Computed values

| Crystal | System | Theory | Remark | Result |
|---|---|---|---|---|
| gaseous AlF(NH2)2⁻ | doublet, anion of: diamidofluoroaluminium | ωB97X-D3(BJ) | the ion is at best metastable | zero-point energy 1.410 eV; lowest harmonic wavenumber 100 cm-1; highest harmonic wavenumber 3642 cm-1 |
| gaseous Ni(CO)3(NH3)⁺ | doublet, cation of: amminetricarbonylnickel | ωB97X-D3(BJ) | - | zero-point energy 1.677 eV |
| gaseous GaH2(NH3)⁺ | singlet, cation of: amminedihydridogallium | ωB97X-D3(BJ) | - | zero-point energy 1.439 eV; lowest harmonic wavenumber 18 cm-1; highest harmonic wavenumber 3554 cm-1 |
| gaseous Nb(OMe)3 | name: trimethoxoniobium | ωB97X-D3(BJ) | - | zero-point energy 3.406 eV |
| gaseous AlH(SMe) | name: hydrido(methanethiolato)aluminium | ωB97X-D3(BJ) | - | zero-point energy 1.233 eV; highest harmonic wavenumber 3180 cm-1 |
| gaseous P(NMe2)3 | name: tris(dimethylamino)phosphine | ωB97X-D3(BJ) | - | zero-point energy 6.840 eV |
| gaseous Pd(allyl)F | name: (allyl)fluoropalladium | ωB97X-D3(BJ) | - | zero-point energy 1.994 eV |
| gaseous IrO2F2⁻ | singlet, anion of: difluorodioxoiridium | ωB97X-D3(BJ) | - | zero-point energy 0.262 eV; lowest harmonic wavenumber 90 cm-1; highest harmonic wavenumber 1063 cm-1 |
| gaseous NiCl2(C2H4)⁻ | doublet, anion of: dichloro(ethylene)nickel | ωB97X-D3(BJ) | - | zero-point energy 1.503 eV |
| gaseous BHMe⁻ | singlet, anion of: hydrido(methyl)boron | ωB97X-D3(BJ) | - | zero-point energy 1.163 eV; lowest harmonic wavenumber 120 cm-1; highest harmonic wavenumber 3067 cm-1 |
| gaseous SnH3Br⁺ | doublet, cation of: bromotrihydridotin | ωB97X-D3(BJ) | - | zero-point energy 0.565 eV; lowest harmonic wavenumber 156 cm-1; highest harmonic wavenumber 2090 cm-1 |
| gaseous ZrCl3(NSi2H6)⁻ | doublet, anion of: trichloro(disilylamido)zirconium | ωB97X-D3(BJ) | - | zero-point energy 1.628 eV |